DFT results

Within GGA-PBE, a neutral missing magnesium atom (v_{Mg}) in ordered Mg0.5Hg0.25Zn0.25O (space group Amm2, #38) (32-atom cell) is found to have a total spin magnetic moment of the cell of 2 Bohr magnetons and a maximum local spin moment of 0.300 Bohr magnetons.